Simulation summary

Cs3Mg2NiF9 (#194)
functional: PBE+U
lattice parameter a: 6.128 Å
cell length c: 14.66 Å

zinc monoselenide (#186), using the ZnS cell parameters
functional: PBE
lowest ω_opt(Γ) (< 0 if imaginary): 27.45 cm-1

YTiAl2O6 (R3)
functional: LAK
largest on-site spin moment: 0.814 μ_B

Sc3Mn2FeO9 (#2)
functional: PBE+U
net magnetic moment μ: 0.53 μB/atom

Ga2PAs (#35), [100] axis strained uniaxially by -1%
functional: PBEsol
maximum first-shell As–neighbour separation r_max: 2.445 Å
average transverse strain: 0.229 %

Li2La2Ti3O10 (I4/mmm), +1.5% biaxial strain in the (110) plane
functional: r2SCAN
hole conductivity effective mass (directional harmonic mean): 1.493 m_e

Ir3PdGeSi3 (#6)
functional: PBEsol
mean density of states in a window of roughly ±0.2 eV centred on EF: 0.229 states/eV per atom

GeSiO4 (#65), under biaxial strain of +1.5% in the (001) plane, other dimensions fixed
functional: GW (G0W0@PBE)
calculated band gap: 4.53 eV

orthorhombic calcium dichloride (#58)
functional: LAK
calculated lowest direct bandgap: 6.160 eV
observed: band gap = 10.5 eV (single crystal, XPS and quantum yield)

Na2PtO2 (Immm), -1.2% biaxial strain in the (001) plane
functional: LDA
conduction-band effective mass: 0.83 m_e

B2NP (#160)
functional: LAK
remark: doubtful: it includes the strain energy of another functional's geometry
ΔEf: -0.29 eV per atom

AgCuGa2Se4 (#82), [110] axis strained uniaxially by -0.75%
functional: PBEsol
cell length c: 11.22 Å
theoretical density: 5.698 g/cc
average nearest-neighbor distance ⟨dNN⟩: 2.428 Å
shortest center-to-vertex distance in the Ga coordination polyhedron: 2.425 Å
maximum first-shell Ga–neighbour separation r_max: 2.441 Å
average transverse strain: 0.242 %

2H-copper indium oxide, under biaxial strain of -3% in the (0001) plane, other dimensions fixed
functional: PET-OMAD-S (machine-learned potential)
lowest ω_opt(Γ) (< 0 if imaginary): 22.87 cm-1

sodium sulfhydrate (#57)
functional: TPSS
remark: doubtful: it includes the strain energy of another functional's geometry
ΔEf: -0.69 eV per atom
observed: NaSH (R-3m): formation enthalpy = -56.76 kcal/mol

Li2MnCoP2 (#115), -0.5% (001) biaxial strain
functional: PBE
lattice parameter a: 3.686 Å
cell length c: 5.907 Å
theoretical density: 3.924 g/cc
average nearest-neighbor distance ⟨dNN⟩: 2.353 Å
shortest center-to-vertex distance in the Li coordination polyhedron: 2.614 Å
maximum first-shell Li–neighbour separation r_max: 2.758 Å

Ru3Co (#44), [010] axis strained uniaxially by +1.5%
functional: PBE+rVV10L
mean density of states in a window of roughly ±0.2 eV centred on EF: 1.094 states/eV per atom
⟨vF⟩: 3.836 10⁵ m/s
spin polarization near the Fermi level: 3.85 %
largest on-site spin moment: 0.664 μ_B
total energy per atom referenced to zero strain: 4.193 meV atom⁻¹
uniaxial stress (+ tensile, − compressive): 7.067 GPa